Calculated properties

Formula; Space group; Case; Functional; Remark; Result; lab value
WRh3Al2; P4/mmm; -; PET-OMat-S (machine-learned potential); -; cell volume per atom 13.9 Å³/atom; -
La2Zn2SiGe; C2/m; -; GGA-PBEsol; -; cell volume per atom 22.0 Å³/atom; -
SiC; Amm2; neutral Si_{C} (next to 1 C), 48-atom cell, C-rich growth conditions; r²SCAN; doubtful: the cell isn't fully relaxed; defect formation enthalpy ΔH_f 0.90 eV; -
C15 NbCr2; Fd-3m; -; r²SCAN+SOC; -; D(E) averaged from about 0.4 eV below to about 0.4 eV above E_F 1.020 states/eV per atom; -
Fe3C; R-3c; -; PBEsol+DMFT; -; "largest persistent d-electron local moment in the paramagnet 1.062 μ_B; instantaneous d-shell moment (maximum over sites) 2.037 μ_B"; -
BaTiO3 (001) surface; C2/m; thickness t = 12.1 Å; HISS+SOC; -; computed minimum direct energy gap 5.904 eV; bulk BaTiO3 (tetragonal, P4mm): smallest direct gap = 3.05 eV (single crystal, 298 K, from k^2 extrapolation, optical absorption edge)
Ga2TeSe; Pnma; atomically thin sheet, N = 2 layers; PBEsol+D3; -; EA 4.03 eV; -
Al3B2As5; R3m; -; r²SCAN; -; cell volume per atom 19.3 Å³/atom; -
Y2NiZnO6 (11-20) surface; R-3; thickness t = 8.1 Å; HISS; doubtful: it includes the strain energy of another functional's geometry; surface energy γ 1.31 J/m^2; -
Pd5Al2; P-1; neutral Vac_{Al}, calculated in a cell of 28 atoms; LDA; -; D(E) averaged from about 0.4 eV below to about 0.4 eV above E_F 0.432 states/eV per atom; -
Y5GeTe4 (001) surface; I4/m; thickness t = 9.0 Å; HSE; -; computed E_g 0.00 eV; -
Y2ScAu; Imm2; -; GGA-PBEsol; -; cell volume per atom 24.8 Å³/atom; -